indium phosphide (InP) (No. 129) was studied in r2SCAN+rVV10, where its calculated VBM–CBM gap equals 0.0 eV. Measurements on InP (phase not stated) find a band gap of 1.35 eV (p-type layer).
Within GLLB-SC, a 2D sheet of CaH4ZnO4 is found to have a calculated VBM–CBM gap of 7.0 eV.
Within WC, rubidium platinum silicide (Rb2PtSi2) (No. 164) (remark: doubtful: the gap is so narrow that the bands may be crossed or inverted) is found to have a calculated VBM–CBM gap of 0.1 eV.
Within PBE0@PBE, Ge2SiN4 (P21/m) (+0.75% biaxial strain in the (001) plane) is found to have a calculated VBM–CBM gap of 5.1 eV.